First-principles data

According to r²SCAN+rVV10, BaThAl [R-3m] has a formation energy of 0.0 eV per atom. According to r²SCAN, W7Tc5Zn2Si22 [P4/mmm] has a formation energy of -0.4 eV per atom. At the r²SCAN level, CaLaNi4 [F-43m, #216] shows a formation energy of -0.2 eV per atom. According to r²SCAN, LiAl2SbO6 [R3, #146] has a formation energy of -2.5 eV per atom.